Al2La (space group Fd-3m), missing Al atom neighboring a C interstitial defect by PBEsol + defect scattering theory (remark: not checked against measurements; probably only metastable against splitting into two defects) -> Δρ_0/c in the dilute limit 44.0 μΩ cm per at.%
protolytic elimination of H2 from SiHI2N(CH3)2 + HI to form SiI3N(CH3)2 in the gas phase by ωB97M-V//ωB97X-D3(BJ) (remark: this method missed its lab check on activation energies) -> enthalpy of the singlet transition state relative to the separated reactants at 298 K 148.9 kJ/mol
W (space group Pm-3n), La migration by the vacancy mechanism, on W's site, paired with a vacancy of W by RPBE on r2SCAN geometries (remark: not checked against measurements) -> energy barrier for migration parallel to [010] 5.18 eV, upper limit on the migration energy for diffusion in all three dimensions 5.73 eV, peak energy of the highest impurity–vacancy exchange step, measured from the most strongly bound impurity–vacancy pair 5.18 eV, vacancy–solute binding energy, positive for attraction 3.72 eV
α-quartz SiO2 (space group P3221), substitutional Hf impurity at the Si site neighboring a substitutional F impurity at the O site, charge 0, spin 1/2, about C1 symmetry, nucleus: O with 2 Si at 1.61 to 1.62 Å, 1.61 Å from the atom with the most spin by HSE06 (remark: this charge is never the stable one) -> PAW-sphere p spin population of the atom 0.021 electrons
initial complex formed between In(OH)2Cl and H2O in the gas phase before protolytic cleavage to In(OH)3 and HCl, spin singlet by ωB97X-D3(BJ) -> entropy with respect to the infinitely separated reactants (298 K, 1 bar) -127.8 J/(mol K), sum of Hirshfeld charges on the atoms of the first reactant -0.20 e
zinc-blende CdTe, substitutional As impurity at the Te site neighboring a substitutional As impurity at the Te site, in the q = +2 charge state by r2SCAN (remark: such values missed their lab check, which had only other elements) -> Te 3d binding energy shift relative to defect-free bulk in the initial-state approximation (single atom 4.2 Å from the defect centre) 0.15 eV, Te 3d binding energy shift relative to defect-free bulk in the initial-state approximation (single atom 4.4 Å from the defect centre) 0.52 eV, Cd 3d binding energy shift relative to defect-free bulk in the initial-state approximation (single atom 4.8 Å from the defect centre) 0.32 eV, Te 3d binding energy shift relative to defect-free bulk in the initial-state approximation (single atom 5.1 Å from the defect centre) 0.46 eV, Te 3d binding energy shift relative to defect-free bulk in the initial-state approximation (single atom 5.3 Å from the defect centre) 0.52 eV, Cd 3d binding energy shift relative to defect-free bulk in the initial-state approximation (single atom 5.7 Å from the defect centre) 0.79 eV
ferroelectric orthorhombic HfO2, H interstitial defect neighboring a substitutional La impurity at the Hf site, charge -1, spin 1/2, about C1 symmetry, nucleus: O with 4 Hf at 2.13 to 2.23 Å and 1 H at 2.30 Å, 2.3 Å from the atom with the most spin by HSE06 (remark: this charge is never the stable one; the electron may be partly the host's own) -> PAW-sphere p spin population of the atom 0.028 electrons
ordered Mg0.5Zn0.5Se (space group P-4m2), substitutional Sr impurity at the Mg site, alloy with ordered site occupancies by DD-RSH-CAM (remark: a further charge may be stable) -> most positive thermodynamically stable charge state 2 e, minimum stable charge state 0.00 e
near-interface Hf_Ga in an a-HfO2/a-InGa3Zn2O8 stack, d = 0.7 Å from interface 2 into a-InGa3Zn2O8, local coordination 4 × O by HSE06 (remark: one site in one model) -> net spin moment, q = +1 0.00 Bohr magnetons, distance from the Hf atom to its nearest bonded neighbor, O, in the +1 charge state 1.981 Å, q_IAO(Hf), charge state +1 1.58 e
InGaZnO4 quenched into the amorphous state at 3 K ps⁻¹, O atom (bonded to 1 In and 2 Ga; 2.95 Å from the defect) at an O vacancy holding one H (charge +1; as H on metal; the missing O was bonded to 1 In, 1 Ga and 1 Zn; nearest metals Ga at 1.9 Å, Zn at 1.9 Å, In at 2.2 Å, Ga at 3.5 Å and Ga at 3.5 Å) by r2SCAN (remark: not checked against measurements; a learned potential made the glass; without the cell's charged background, about 0.2 eV higher per unit of positive charge; with the core hole its sign may differ) -> initial-state O 1s core-level binding energy shift relative to the O average in the defect-free film 0.60 eV, O 1s BE shift (initial state only, same atom, defective minus pristine) 0.10 eV
bare beta-Ga2O3(010), ligand transfer O* + Hhfac → O-H* + hfac*, which hands hfac to a top Ga atom (originally bonded to 3 O), 1.37 nm² supercell by rev-vdW-DF2//r2SCAN+rVV10 (remark: not checked against measurements; the surface is metastable, as it has a lower form) -> reaction energy for the most stable surface form found, from separated reactants to product -2.89 eV
gaseous Pd(allyl)H, name: (allyl)hydridopalladium by binary-encounter-Bethe (BEB) theory on G0W0 levels//ωB97X-D3(BJ) (remark: not checked against measurements) -> electron-impact total ionization cross section (TICS) at 10 eV 0.470 Å², electron-impact total ionization cross section (TICS) at 12 eV 1.52 Å², electron-impact total ionization cross section (TICS) at 15 eV 3.45 Å², electron-impact total ionization cross section (TICS) at 20 eV 6.73 Å², electron-impact total ionization cross section (TICS) at 30 eV 11.2 Å², electron-impact total ionization cross section (TICS) at 50 eV 14.7 Å²